Computed values

Q: What does SevenNet-0 (machine-learned potential) give for intermetallic MnCoPtAl (110) (F-43m) (4.2 Å film)?
A: The surface energy γ is 1.58 J m⁻².

Task: estimate the HSEsol result for the (11-20) surface plane of La2FeSnO6 (lanthanum iron tin oxide) (R-3) (8.7 Å film) (remark: not the ground state).
Answer: net spin moment 0.47 Bohr magnetons per atom